PBE gives the neutral Ti vacancy in GePtTi (space group R3m, No. 160) (24-atom supercell at -0.5% equibiaxial strain parallel to (111), pure elements as reservoirs) (remark: doubtful: it includes the strain energy of another functional's geometry) a defect formation energy of 3.85 eV.